Compound  Case  Functional  Remark  Result
gas-phase reaction SiI3N(CH3)2 → CH3NCH2 + SiHI3  -  CCSD(T)//PBE0-D3(BJ)  the same calculation in ωB97M-V missed its lab check on main-group barriers  enthalpy barrier at 298 K for one step 298.1 kJ mol⁻¹
gas-phase reaction In(OiPr)3 + H2S → In(OiPr)2(SH) + iPrOH  -  ωB97M-V//PBE0-D3(BJ)  not checked against measurements; the reactants first form a complex; the barrier from the reactants' complex may be much higher  one-step activation enthalpy at 298 K relative to the separated reactants -41.6 kJ mol⁻¹; ΔG^‡ at 298 K, 1 bar for one step, referenced to isolated reactants 4 kJ mol⁻¹; ΔG^‡ at 500 K, 1 bar for one step, referenced to isolated reactants 36 kJ mol⁻¹; ΔG^‡ at 700 K, 1 bar for one step, referenced to isolated reactants 67 kJ mol⁻¹
gas-phase reaction P(NiPr2)3 → PH(NiPr2)2 + iPrN=CMe2  -  r2SCAN-D4//PBE0-D3(BJ)  not checked against measurements  one-step enthalpic barrier at 298 K 294.7 kJ mol⁻¹
formation of PtH₂Cl₂(CO)₂ from PtCl₂(CO)₂ and H₂ by gas-phase oxidative addition  -  PW6B95-D3(BJ)//ωB97X-D3(BJ)  the same calculation in ωB97M-V missed its lab check on activation energies  singlet TS enthalpy relative to isolated reactants (T = 298 K) 141.2 kJ mol⁻¹
gas-phase reaction Mo(iPrCp)2H2 + NH3 → Mo(iPrCp)2H(NH2) + H2  -  PBE0-D3(BJ)  not checked against measurements; the barrier from the reactants' complex may be much higher  one-step activation enthalpy at 298 K relative to the separated reactants 257.9 kJ mol⁻¹; activation entropy at 298 K and 1 bar for a single step, relative to separated reactants -150 J/(mol K)
gas-phase reaction Al(iBu)3 + NH3 → Al(iBu)2(NH2) + isobutane  -  CCSD(T)//PBE0-D3(BJ)  not checked against measurements; the barrier from the reactants' complex may be much higher  one-step activation enthalpy at 298 K relative to the separated reactants 20.6 kJ mol⁻¹
gas-phase abstraction Ru(PhEt)(chd) + H → Ru(cyclo[C(CH2CH2)CHCHCHCHCH])(chd) + H2  PhEt: ethylbenzene, chd: 1,3-cyclohexadiene  r2SCAN-D4//ωB97X-D3(BJ)  the same calculation in ωB97M-V missed its lab check on activation energies  ΔH‡ (298 K, doublet path, vs. separated reactants) 9.4 kJ mol⁻¹
gas-phase reaction Al(N(CH3)2)2(EtCp) → Al(cyclo[C(CHCH3)CHCHCHCH])(N(CH3)2) + HN(CH3)2  -  r2SCAN-D4//PBE0-D3(BJ)  the same calculation in ωB97M-V missed its lab check on main-group barriers; the saddle lies below the separated products  enthalpy barrier at 298 K for one step 131.1 kJ mol⁻¹